{"formula": "alpha-germanium telluride", "case": "(11-20) face, 6.3 Å film", "xc": "PET-OMAD-S (machine-learned potential)", "E_surf [J m-2]": 0.51}
{"formula": "YOI", "sg": "P4/nmm", "case": "sheet, 3 layers", "xc": "PBE+D3(BJ)", "EA [eV]": 2.79}
{"formula": "CsSrCl3", "sg": "Cmcm", "xc": "PBE", "remark": "doubtful", "mh* (harmonic average over directions) [m0]": 1.811}
{"formula": "Sc3Al2N5", "sg": "R-3m, rhombohedral", "case": "O_N (next to 3 Al and 3 Sc), 20% O", "xc": "MS2", "remark": "doubtful", "net spin magnetization integrated over the cell [Bohr magnetons]": 0.138, "maximum spin magnetic moment on a single atom [Bohr magnetons]": 0.049}